crystal; system; method; remark; infrared intensity (per cell, field normal to the surface) [km/mol]
α-cristobalite SiO2(101) surface with 4.9 single silanol groups per nm²; "band of the Si-O stretch of O bonded to Ge and Si (mixed with the bend of OH bonded to Ge; Ge-O stretch of O bonded to Ge and Si; 2 modes per cell) at the reacting site before the step Ge-O-H* + Hf(NMe2)4 → Ge-O-Hf(NMe2)3* + HNMe2 (earlier: GeCl4 binds at O-H and loses Cl as HCl, then H2O replaces the grafted group's Cl with OH, releasing HCl (three times)), A_cell = 1.6 nm²"; r2SCAN+rVV10; not checked against measurements; 330